- KTe2 (I4/mmm): r2SCAN optical transmission window width above the lowest-energy plasmon 0.34 eV, hyperbolic bandwidth 3.89 eV, C*ab 0.0, CIELAB L* 86, a* value 0.00, CIELAB b* 0.0
- Ge2 Ni3 (Pnma, #62): r2SCAN rigidity modulus 73 GPa, modulus of elasticity 193 GPa
- B1 Li1 O2 (I-42d, #122): r2SCAN TDDFT reflectance at 58.4 nm 17.4 %, TDDFT reflectance at 30.4 nm 1.51 %, absorption length at 58.4 nm (TDDFT) 5.3 nm, absorption length at 30.4 nm (TDDFT) 18.8 nm
- Al1 Po6 Y3 (Cmc21, #36), (131) slab: r2SCAN surface energy σ 0.39 J m⁻²
- C3 Sc2 W1 (P3112, #151): r2SCAN ΔEf -0.54 eV per atom
- LaBeB3O7 (Pc), temperature: 300: Boltzmann equation in PET-MAD, on a structure that the potential relaxed and DFT didn't wave-like tunneling fraction of κL at room temperature from the Boltzmann transport equation with a machine learning potential 4.22 %, relative weight of the four-phonon channel in the scattering of phonons that carry heat, from MLIP-based Boltzmann transport at room temperature 5.5 %, MLIP-BTE mean free path Λ50 at 50% thermal conductivity accumulation at room temperature 23.6 nm, κ_lat (a axis, 300 K, MLIP-BTE) 7.53 W/m·K, lattice thermal conductivity along the b axis at room temperature from the Boltzmann transport equation with a machine-learning potential 11.02 W/m·K, c-axis lattice thermal conductivity at room temperature from the Boltzmann transport equation with a machine-learned potential 9.91 W/m·K
- zinc-blende GeSi, start: r²SCAN: G0W0 from r2SCAN smallest direct energy gap from single-shot GW with r²SCAN orbitals and eigenvalues 2.70 eV, Eg,dir − Eg (G0W0 on r2SCAN) 1.45 eV
- B4 S7 Sr1 (Pmn21, #31): r2SCAN ε_elec from r2SCAN 5.92
- Cu5 Pd4 (I4/mmm, #139): r2SCAN ΔEf -0.08 eV per atom
- Ba2NiTeO6 (P-3m1): r2SCAN+U maximum on-site magnetic moment 1.74 Bohr magnetons, μ0M 0.00 T, energy change from FM to the most stable non-FM ordering -12 meV per magnetic atom
- Hf8C2O (C2/m): linear response in r2SCAN λe-ph 0.31
- Ge1 O12 Pb4 Zr3 (R3m, #160), (10-11) slab: r2SCAN surface energy σ 0.91 J m⁻²
- Hf3 N1 Sc1 (Pmn21, #31): r2SCAN ΔEf -0.81 eV per atom
- Ge2 Na6 Pd1 S8 (P-1, #2): rev-vdW-DF2 mean atomic volume 22.6 Å³ per atom
- Ag3 Cu3 Ge6 P12 Sn4 (R3m, #160): HSE06 magnetic moment per atom 0.00 μB/atom
- Al1 Li1 S4 Zn2 (I-4, #82), temperature: 600, bands: hse06, doping: 21: r2SCAN's bands fitted to HSE06's (with spin-orbit coupling) Eg used (HSE06+SOC, < 0 for band overlap) 4.08 eV
- Bi2 Te3 (Fddd, #70), temperature: 600, bands: hse06, doping: 19: r2SCAN's bands fitted to HSE06's (with spin-orbit coupling) Eg used (HSE06+SOC, < 0 for band overlap) 0.29 eV
- O10 Sn1 Ta2 Te1 (P1, #1): TASK calculated difference between the minimum direct gap and the fundamental gap with the TASK functional 0.15 eV
- C3 Hf2 Mo2 (C2/m, #12): r2SCAN magnetic moment per atom 0.00 μB/atom
- Hf6 N7 Nb1 (R-3, #148): r2SCAN rigidity modulus 156 GPa, modulus of elasticity 396 GPa
- Li3Zn2Sn4 (P63/mmc): r2SCAN ΔEf -0.28 eV per atom
- As2 Pt1 Sr1 (P21/c, #14): r2SCAN density 7.17 g cm⁻³, decomposition energy ΔEd (compound minus competing phases) 58 meV/atom, cohesive energy per atom 4.23 eV per atom
- Pt9AuAs2Se6 (P1): PBEsol rigidity modulus 46 GPa, modulus of elasticity 126 GPa
- Bi2 Cs2 Nb1 O12 Rb1 V2 (C2/c, #15), (010) slab: PBEsol IP 4.98 eV
- LaC2 (Immm), (120) surface: r2SCAN+rVV10 workfunction 2.58 eV
- Rb3KLi2Fe2F12 (R3m): r2SCAN ΔEf -2.97 eV per atom
- Ge1 Pb4 Te5 (R3m, #160): r2SCAN mean atomic volume 33.4 Å³ per atom
- L12 Ni3Pd: r2SCAN density 9.99 g cm⁻³, decomposition energy ΔEd (compound minus competing phases) 44 meV/atom, cohesive energy per atom 4.48 eV per atom, D(EF) 1.24 per eV per atom
- spinel MgSc2S4, temperature: 300: Boltzmann equation in PET-MAD, on a structure that the potential relaxed and DFT didn't wave-like tunneling fraction of κL at room temperature from the Boltzmann transport equation with a machine learning potential 3.28 %, relative weight of the four-phonon channel in the scattering of phonons that carry heat, from MLIP-based Boltzmann transport at room temperature 4.5 %, MLIP-BTE mean free path Λ50 at 50% thermal conductivity accumulation at room temperature 89.1 nm, κ_lat (a axis, 300 K, MLIP-BTE) 11.39 W/m·K, lattice thermal conductivity along the b axis at room temperature from the Boltzmann transport equation with a machine-learning potential 11.39 W/m·K, c-axis lattice thermal conductivity at room temperature from the Boltzmann transport equation with a machine-learned potential 11.39 W/m·K
- Cl1 Hf4 S7 (P3m1, #156), (0001) slab: r2SCAN+rVV10 surface energy σ 0.16 J m⁻²
- BeAl2SiAs4 (I-4), temperature: 300: Boltzmann equation in r2SCAN avg. lattice thermal conductivity (LTC) at room temperature with the r2SCAN meta-GGA 84.8 W/m·K, lattice thermal conductivity along the least conductive direction at room temperature (BTE, r2SCAN) 75.60 W/m·K, κph anisotropy ratio (max/min, 300 K, r2SCAN-BTE) 1.18, mean ratio of phonon line width to phonon frequency at room temperature (DFT-BTE, r2SCAN) 0.30 %, ratio of coherence conductivity κc to total lattice thermal conductivity κL at room temperature (BTE with the r2SCAN functional) 0.08 %
- Mg3 S1 Se2 (P63/mmc, #194): r2SCAN+rVV10 ΔEf -1.52 eV per atom